We ran G0W0@r2SCAN on Ga2MgSe2S2 (R-3m, no. 166) and found that its electrons' onset of fast impact ionisation by G0W0 is 7.97 eV, its theoretical band gap by G0W0, as the ionisation rates use it is 2.91 eV, its holes' onset of fast impact ionisation by G0W0 is 6.2 eV and its lifetime of electrons 15 eV above the conduction bottom by G0W0 is 0.75 fs.